MnNi₂Al₅ [I4/mmm, #139] by r2SCAN meta-GGA → manganese 3d density of states at the Fermi energy per eV per manganese atom 0.34, nickel 3d density of states at the Fermi energy per eV per nickel atom 0.26, aluminum 3p density of states at the Fermi energy per eV per aluminum atom 0.15
La₂CuSn₃ [Fmmm, #69] by r2SCAN meta-GGA → lanthanum 5d density of states at the Fermi energy per eV per lanthanum atom 0.69, lanthanum 4f density of states at the Fermi energy per eV per lanthanum atom 0.062, copper 3d density of states at the Fermi energy per eV per copper atom 0.066, tin 5s density of states at the Fermi energy per eV per tin atom 0.021, tin 5p density of states at the Fermi energy per eV per tin atom 0.13
Cu₂PdSiTe₄ [I4̄2m, #121] by r2SCAN+rVV10 → copper 3d density of states at the Fermi energy per eV per copper atom 0.25, palladium 4d density of states at the Fermi energy per eV per palladium atom 0.85, silicon 3p density of states at the Fermi energy per eV per silicon atom 0.099, tellurium 5s density of states at the Fermi energy per eV per tellurium atom 0.014, tellurium 5p density of states at the Fermi energy per eV per tellurium atom 0.63
La₂NiSnN [P2₁/m, #11] by r2SCAN meta-GGA → lanthanum 5d density of states at the Fermi energy per eV per lanthanum atom 0.21, lanthanum 4f density of states at the Fermi energy per eV per lanthanum atom 0.048, nickel 3d density of states at the Fermi energy per eV per nickel atom 0.53, tin 5s density of states at the Fermi energy per eV per tin atom 0.016, tin 5p density of states at the Fermi energy per eV per tin atom 0.47, nitrogen 2p density of states at the Fermi energy per eV per nitrogen atom 0.091
LiPaIr [P4/nmm, #129] by r2SCAN meta-GGA → protactinium 6d density of states at the Fermi energy per eV per protactinium atom 0.38, protactinium 5f density of states at the Fermi energy per eV per protactinium atom 0.81, iridium 5d density of states at the Fermi energy per eV per iridium atom 0.060
TaRh₆Pt₂ [C2/m, #12] by r2SCAN meta-GGA → tantalum 5d density of states at the Fermi energy per eV per tantalum atom 0.32, rhodium 4d density of states at the Fermi energy per eV per rhodium atom 1.12, platinum 5d density of states at the Fermi energy per eV per platinum atom 0.78
WCrP₂ [Pmc2₁, #26] by r2SCAN meta-GGA → tungsten 5d density of states at the Fermi energy per eV per tungsten atom 0.72, chromium 3d density of states at the Fermi energy per eV per chromium atom 0.91, phosphorus 3p density of states at the Fermi energy per eV per phosphorus atom 0.096
MnSbSe₂ [P2₁/m, #11] by r2SCAN+rVV10 → manganese 3d density of states at the Fermi energy per eV per manganese atom 0.32, antimony 5s density of states at the Fermi energy per eV per antimony atom 0.012, antimony 5p density of states at the Fermi energy per eV per antimony atom 0.13, selenium 4p density of states at the Fermi energy per eV per selenium atom 0.37
Ca₂RuO₄ [I4/mmm, #139] by r2SCAN meta-GGA → calcium 3d density of states at the Fermi energy per eV per calcium atom 0.028, ruthenium 4d density of states at the Fermi energy per eV per ruthenium atom 1.06, oxygen 2p density of states at the Fermi energy per eV per oxygen atom 0.12
Y₆InSe₃S₂ [C2/m, #12] by r2SCAN meta-GGA → yttrium 4d density of states at the Fermi energy per eV per yttrium atom 0.69, indium 5s density of states at the Fermi energy per eV per indium atom 0.006, indium 5p density of states at the Fermi energy per eV per indium atom 0.39, selenium 4p density of states at the Fermi energy per eV per selenium atom 0.088, sulfur 3p density of states at the Fermi energy per eV per sulfur atom 0.059
LaRhPtSn₂ [P4/nmm, #129] by r2SCAN meta-GGA → lanthanum 5d density of states at the Fermi energy per eV per lanthanum atom 0.66, lanthanum 4f density of states at the Fermi energy per eV per lanthanum atom 0.071, rhodium 4d density of states at the Fermi energy per eV per rhodium atom 0.59, platinum 5d density of states at the Fermi energy per eV per platinum atom 0.17, tin 5s density of states at the Fermi energy per eV per tin atom 0.027, tin 5p density of states at the Fermi energy per eV per tin atom 0.30
Ti₅MnFe₄ [P4/mmm, #123] by r2SCAN meta-GGA → titanium 3d density of states at the Fermi energy per eV per titanium atom 0.18, manganese 3d density of states at the Fermi energy per eV per manganese atom 0.91, iron 3d density of states at the Fermi energy per eV per iron atom 0.19
ZnInGa₃ [I4mm, #107] by r2SCAN meta-GGA → zinc 3d density of states at the Fermi energy per eV per zinc atom 0.011, indium 5s density of states at the Fermi energy per eV per indium atom 0.19, indium 5p density of states at the Fermi energy per eV per indium atom 0.21, gallium 4s density of states at the Fermi energy per eV per gallium atom 0.079, gallium 4p density of states at the Fermi energy per eV per gallium atom 0.27
YIrZn [Cmcm, #63] by r2SCAN meta-GGA → yttrium 4d density of states at the Fermi energy per eV per yttrium atom 0.62, iridium 5d density of states at the Fermi energy per eV per iridium atom 0.31, zinc 3d density of states at the Fermi energy per eV per zinc atom 0.014
CeNi₉Si₄ [I4/mcm, #140] by r2SCAN meta-GGA → cerium 5d density of states at the Fermi energy per eV per cerium atom 0.62, cerium 4f density of states at the Fermi energy per eV per cerium atom 2.00, nickel 3d density of states at the Fermi energy per eV per nickel atom 0.67, silicon 3p density of states at the Fermi energy per eV per silicon atom 0.37
PtGe₁₃Si₁₇P [Pm, #6] by r2SCAN meta-GGA → platinum 5d density of states at the Fermi energy per eV per platinum atom 0.24, germanium 4s density of states at the Fermi energy per eV per germanium atom 0.007, germanium 4p density of states at the Fermi energy per eV per germanium atom 0.034, silicon 3p density of states at the Fermi energy per eV per silicon atom 0.046, phosphorus 3p density of states at the Fermi energy per eV per phosphorus atom 0.16